First-principles data

Mo3GeSi5 (I4mm), -1% biaxial strain in the (110) plane by r2SCAN meta-GGA => electronic density of states near the Fermi level (within about 0.2 eV) 0.071 states/eV per atom, E(ε) − E(0) 4.828 meV atom⁻¹, mean in-plane stress (negative in compression) -5.756 GPa
trigonal TiMoReS6 (P3m1), external pressure of 2 GPa by HSE06 hybrid DFT => electronic density of states near the Fermi level (within about 0.2 eV) 0.207 states/eV per atom, degree of spin polarisation around EF 75.69 %, highest spin magnetic moment among all atomic sites 0.645 μB
tetragonal HfCo4Al5 (P4/mmm) by DFT-LDA => electronic density of states near the Fermi level (within about 0.2 eV) 0.432 states/eV per atom
orthorhombic HfMnCoPt (Pmmm) by PBEsol+SOC => electronic density of states near the Fermi level (within about 0.2 eV) 0.633 states/eV per atom, highest spin magnetic moment among all atomic sites 3.064 μB, highest atom-resolved orbital moment mL in absolute value 0.044 μB
Co2NiAl5 (R-3m) by MS-B86bl => electronic density of states near the Fermi level (within about 0.2 eV) 0.618 states/eV per atom, degree of spin polarisation around EF -46.54 %, highest spin magnetic moment among all atomic sites 1.590 μB
La4RhAg2In (R-3m), +2% biaxial strain in the (0001) plane by GGA-PBEsol => electronic density of states near the Fermi level (within about 0.2 eV) 0.819 states/eV per atom, E(ε) − E(0) 6.641 meV atom⁻¹, mean in-plane stress (negative in compression) 1.973 GPa
rhombohedral Rh4CuAl3 (R-3m) by optB88-vdW => electronic density of states near the Fermi level (within about 0.2 eV) 0.359 states/eV per atom
rhombohedral ordered Mg0.5Zn0.5TaPt2 (R-3m), same cell size and shape as MgHf2Pt4Zn by r2SCAN meta-GGA (remark: doubtful: a control may not isolate what it is meant to, or may not be quite as described) => electronic density of states near the Fermi level (within about 0.2 eV) 0.546 states/eV per atom
trigonal CdBi2 (P-3m1) by GGA-PBEsol => electronic density of states near the Fermi level (within about 0.2 eV) 0.465 states/eV per atom, ⟨vF⟩ 7.664 10⁵ m/s
FeAlGe (P4/nmm) by TPSS => electronic density of states near the Fermi level (within about 0.2 eV) 0.579 states/eV per atom
rhombohedral manganese ditelluride (R-3m), biaxial ε∥ = -0.8%, (0001) plane by rMS-RPBEl => electronic density of states near the Fermi level (within about 0.2 eV) 0.435 states/eV per atom, degree of spin polarisation around EF 59.86 %, highest spin magnetic moment among all atomic sites 3.354 μB [lab value: unstrained MnTe2 (cubic, Pa-3): ordered moment = 5 μB (for Mn, 4.2 K)]
PdCu5 (P-62m) by r2SCAN meta-GGA => electronic density of states near the Fermi level (within about 0.2 eV) 0.330 states/eV per atom, Voigt–Reuss–Hill shear modulus 47.05 GPa, aggregate Young's modulus Y (VRH) 128.9 GPa, elastic constant C11 234.6 GPa, elastic constant C12 153.8 GPa, elastic constant C13 109.8 GPa
tetragonal Co3Ag3Sn2 (P-4m2) by r2SCAN meta-GGA => electronic density of states near the Fermi level (within about 0.2 eV) 0.364 states/eV per atom, degree of spin polarisation around EF -27.68 %, highest spin magnetic moment among all atomic sites 1.964 μB
tetragonal La2Pt4InCd3 (P-4m2) by GGA-PBEsol (remark: doubtful) => electronic density of states near the Fermi level (within about 0.2 eV) 0.547 states/eV per atom
Hf4B3C (Pm-3m) by MS2 => electronic density of states near the Fermi level (within about 0.2 eV) 0.459 states/eV per atom
tetragonal BaRhIrSn2 (I-4m2), biaxial ε∥ = +2.4%, (100) plane by r2SCAN meta-GGA => electronic density of states near the Fermi level (within about 0.2 eV) 0.351 states/eV per atom, E(ε) − E(0) 9.339 meV atom⁻¹, mean in-plane stress (negative in compression) 2.448 GPa
tetragonal CuIn5 (P4/mmm), biaxial ε∥ = -3%, (100) plane by r2SCAN+D3(BJ)-ATM => electronic density of states near the Fermi level (within about 0.2 eV) 0.417 states/eV per atom, E(ε) − E(0) 7.325 meV atom⁻¹, mean in-plane stress (negative in compression) -2.017 GPa
tetragonal BaLiPt (P4/nmm) by r2SCAN meta-GGA (remark: doubtful) => electronic density of states near the Fermi level (within about 0.2 eV) 0.492 states/eV per atom
monoclinic Pd4Cu3Sn2 (C2/m), (100) biaxial strain, ε∥ = +2%, ε⊥ = 0 by r2SCAN meta-GGA => electronic density of states near the Fermi level (within about 0.2 eV) 0.281 states/eV per atom, mean in-plane stress (negative in compression) 6.168 GPa
tetragonal HfTi4MoSi4 (P4/m), +2.4% [110] uniaxial strain, lateral dimensions fixed by GGA-PBEsol => electronic density of states near the Fermi level (within about 0.2 eV) 0.470 states/eV per atom, E(ε) − E(0) 8.218 meV atom⁻¹, uniaxial stress σ (positive in tension) 7.368 GPa
trigonal Sn3S2Se2Te2 (P3m1) by HSE06+D3(BJ) => electronic density of states near the Fermi level (within about 0.2 eV) 0.130 states/eV per atom
tetragonal VNi7Ge2 (I4/mmm), external pressure of 6 GPa by TASK => electronic density of states near the Fermi level (within about 0.2 eV) 0.406 states/eV per atom
tetragonal BaMg2LaFe (P4/mmm) by DFT-LDA => electronic density of states near the Fermi level (within about 0.2 eV) 0.920 states/eV per atom
tetragonal WRu4 (I4/m) by r2SCAN meta-GGA => electronic density of states near the Fermi level (within about 0.2 eV) 0.981 states/eV per atom, Voigt–Reuss–Hill shear modulus 167.3 GPa, aggregate Young's modulus Y (VRH) 429.0 GPa, elastic constant C11 517.4 GPa, elastic constant C12 216.6 GPa, elastic constant C13 253.2 GPa